Compound, Space group, System, Theory, Remark, Result
PtZnAg₂, P6̄m2, keeping the PtAuAg₂ lattice, HSE, doubtful, mean Fermi speed 10.19 10⁵ m/s
V₂WRh, P4/mmm, -, HSE, doubtful, mean Fermi speed 2.667 10⁵ m/s
Pd₃Au, Cmmm, -, TM, doubtful, mean Fermi speed 2.763 10⁵ m/s
V₂MoCu, Fm3̄m, -, PBEsol+SOC, doubtful, mean Fermi speed 2.254 10⁵ m/s
BaIrTe, P6̄m2, -, GGA-PBEsol, doubtful, mean Fermi speed 3.604 10⁵ m/s
In, Cmcm, -, AM05, doubtful, mean Fermi speed 13.33 10⁵ m/s; relative energy vs. the I4/mmm polymorph 4.74 meV/atom
LaAlSn, P6̄m2, -, GGA-PBEsol, doubtful, mean Fermi speed 3.516 10⁵ m/s
VWNbRu, F-43m, on the lattice of VWMoRu, OFR2, doubtful, mean Fermi speed 2.805 10⁵ m/s
Mn₃Ru, Pm3̄m, -, r²SCAN, doubtful, mean Fermi speed 3.422 10⁵ m/s
hcp aluminum, -, uniaxial strain ε = -0.8% along [0001], GW (G0W0 from PBEsol), -, mean Fermi speed 14.70 10⁵ m/s
AlGa, P6̄m2, -, r2SCAN+SOC, doubtful, mean Fermi speed 15.79 10⁵ m/s
ZrInSi₂, P4/mmm, keeping the ZrInAl₂ lattice, HSE, doubtful, mean Fermi speed 6.076 10⁵ m/s
TiGe, P4/mmm, -, HSE12+SOC, doubtful, mean Fermi speed 5.275 10⁵ m/s
Ag₂ZnSn, Cmmm, -, revTPSS, doubtful, mean Fermi speed 9.877 10⁵ m/s
Ni₂AuCu, Cmmm, -, WC, doubtful, mean Fermi speed 2.359 10⁵ m/s
BaGeSb, P6̄m2, keeping the BaGeAs lattice, r²SCAN, doubtful, mean Fermi speed 7.253 10⁵ m/s
Al₂Y, I4/mmm, -, WC+SOC, doubtful, mean Fermi speed 5.024 10⁵ m/s
Mg₂ScAu, P4mm, -, r2SCAN+SOC, doubtful, mean Fermi speed 5.887 10⁵ m/s
La₂InSi, P4/mmm, keeping the La₂InGa lattice, r2SCAN+D3(BJ), doubtful, mean Fermi speed 3.437 10⁵ m/s
RhAuSn₂, P3̄m1, -, AM05, doubtful, mean Fermi speed 8.054 10⁵ m/s
ScNb₂Al, P4/mmm, -, LAK, doubtful, mean Fermi speed 2.848 10⁵ m/s
MgZr₂Zn, P4/mmm, -, MS2, doubtful, mean Fermi speed 3.437 10⁵ m/s
La₂CaAl, P4mm, -, HSE, -, mean Fermi speed 2.636 10⁵ m/s; shear modulus (VRH average) 20.97 GPa; VRH-averaged elastic modulus E 50.89 GPa; single-crystal elastic constant C11 57.89 GPa; single-crystal elastic constant C12 9.37 GPa; single-crystal elastic constant C13 21.20 GPa
ScCoC2, Amm2, -, GGA-PBEsol, doubtful, mean Fermi speed 2.417 10⁵ m/s
Y2InS, R-3m, on the lattice of Sc2InS, r²SCAN, doubtful, mean Fermi speed 4.876 10⁵ m/s
CdSn, Pm3̄m, -, GGA-PBEsol, doubtful, mean Fermi speed 12.53 10⁵ m/s
ZrCdGa2, P4/mmm, -, DFT-LDA, doubtful, mean Fermi speed 7.466 10⁵ m/s
AgInSn₂, Pmm2, -, WC, -, mean Fermi speed 8.976 10⁵ m/s
NiAl₃ (nickel trialuminide), Pmmm, -, r²SCAN, doubtful, mean Fermi speed 7.322 10⁵ m/s
Ca3Sn, Pm-3m, -, r2SCAN-L, doubtful, mean Fermi speed 1.521 10⁵ m/s
RuNi₂Ag, R3̄m, keeping the CoNi₂Ag lattice, r²SCAN, doubtful, mean Fermi speed 3.531 10⁵ m/s
NiAs-type ScTe, P63/mmc, "+2% uniaxial strain along [1-100], other dimensions held", r²SCAN, doubtful, mean Fermi speed 2.860 10⁵ m/s